According to r²SCAN, a B3 Co1 W3(001) slab (space group Cmcm, orthorhombic) (terminated by half a plane of Co over WB) has a mean of the two principal surface stresses (tension positive) of 4.2 N/m.

According to r²SCAN, a B2 Ni1 Pt3(001) slab (space group C2/m, monoclinic) (terminated by PtB over Ni) has a mean of the two principal surface stresses (tension positive) of 1.7 N/m.

At the r²SCAN level, the (001) surface of Ti5O9 (space group P-1) (ending in O over Ti2O and O) shows a mean of the two principal surface stresses (tension positive) of 1.7 N/m.

According to r²SCAN, an In4 Ni1 Sr1(112) slab (space group Cmcm, orthorhombic) (terminated by In over Ni) has a mean of the two principal surface stresses (tension positive) of 0.8 N/m.

At the r²SCAN level, the (01-12) surface of Sc2N (space group R-3m) (ending in Sc over Sc and 2 N) shows a mean of the two principal surface stresses (tension positive) of 1.2 N/m.

At the r²SCAN level, a C14 Laves phase TiFe2(0001) slab (space group P6_3/mmc, hexagonal) (terminated by half a plane of Fe over Ti) shows a mean of the two principal surface stresses (tension positive) of 1.7 N/m.

At the r²SCAN level, a Cr1 Cu1 Hf1 S4(011) slab (space group Imma, orthorhombic) (terminated by half a plane of Cr over Cu) shows a mean of the two principal surface stresses (tension positive) of -0.5 N/m.

At the r²SCAN level, a NaCl-type zinc selenide(110) slab (terminated by half a plane of ZnSe over ZnSe) shows a mean of the two principal surface stresses (tension positive) of 0.5 N/m.

At the r2SCAN+rVV10 level, a Ba1 Sb2 Zn2(001) slab (space group Pnma, orthorhombic) (terminated by Ba over Sb) shows a mean of the two principal surface stresses (tension positive) of -0.3 N/m.

At the r2SCAN+rVV10 level, a Cl1 Er1 H2 O2(001) slab (space group P2_1/m, monoclinic) (terminated by Cl over H) (remark: 4f levels left out) shows a mean of the two principal surface stresses (tension positive) of 0.1 N/m.

At the r²SCAN level, the (11-20) surface of SrNi2Al9 (space group P6/mmm) (ending in half a plane of Al over 2 Al and SrNi2Al3) shows a mean of the two principal surface stresses (tension positive) of 1.6 N/m.

According to r²SCAN, a Co1 Pd2 Se2(010) slab (space group Ibam, orthorhombic) (terminated by Se over Pd) has a mean of the two principal surface stresses (tension positive) of 1.7 N/m.

According to r²SCAN, an Ag1 Ca4 Rh1(110) slab (space group C2/c, monoclinic) (terminated by Ag over Ca) has a mean of the two principal surface stresses (tension positive) of 0.3 N/m.

According to r2SCAN+rVV10, the (001) surface of Ba2SnTe2S2 (space group P21/m) (ending in Ba over Te) has a mean of the two principal surface stresses (tension positive) of 0.0 N/m.

According to r²SCAN, a CrB-type strontium monogermanide(001) slab (space group Cmcm, orthorhombic) (terminated by half a plane of SrGe over SrGe) has a mean of the two principal surface stresses (tension positive) of 0.9 N/m.

According to r²SCAN, a La1 S6 Y5(10-1) slab (space group C2/m, monoclinic) (terminated by La1 S6 Y5 over La1 S6 Y5) has a mean of the two principal surface stresses (tension positive) of 1.9 N/m.